Calculated properties

[r2SCAN+D3(BJ)-ATM] tetragonal AlIn2Ga5As8 (aluminum indium gallium arsenide) (I-4m2, No. 119): electron effective mass m* = 0.05 m₀
[r²SCAN] monoclinic Ga2In4AsP5 (Cm, No. 8): electron effective mass m* = 0.08 m₀
[GGA-PBEsol] rhombohedral LaLu3Zr4O14 (lanthanum lutetium zirconium oxide) (R-3m, No. 166): electron effective mass m* = 0.58 m₀
[LDA] monoclinic ZrHf2S3Se3 (Cm, No. 8) (remark: doubtful): electron effective mass m* = 0.46 m₀
[GGA-PBE] monoclinic MgIn6HfO12 (magnesium indium hafnium oxide) (C2, No. 5): electron effective mass m* = 0.24 m₀
[LDA] α-ZrNI: electron effective mass m* = 0.36 m₀
[GGA-PBE] rhombohedral Mg2Al3InS8 (magnesium aluminum indium sulfide) (R-3m, No. 166): electron effective mass m* = 0.35 m₀
[GGA-PBEsol] orthorhombic ordered Hf0.25Ti0.75O2 (C222, No. 21): electron effective mass m* = 0.66 m₀
[GGA-PBEsol] orthorhombic Cd2HgZnS4 (cadmium mercury zinc sulfide) (Amm2, No. 38): electron effective mass m* = 0.08 m₀
[r2SCAN+rVV10] rhombohedral BN, sheet, 1 monolayer: electron effective mass m* = 0.94 m₀
[GGA-PBE] monoclinic Al2Ga3P4As (Cm, No. 8) (remark: doubtful): electron effective mass m* = 0.35 m₀
[PBE+D3(BJ)] triclinic TiBrCl3 (P1, No. 1) (remark: doubtful): electron effective mass m* = 4.53 m₀